{"formula": "Mg3Hf2Zr4In3", "sg": "P-1", "xc": "vdW-DF3-opt1", "remark": "doubtful: it includes the strain energy of another functional's geometry", "enthalpy of mixing ΔH_mix from the P4/mmm end members MgZr2In and MgHf2In [meV per atom]": -2.021}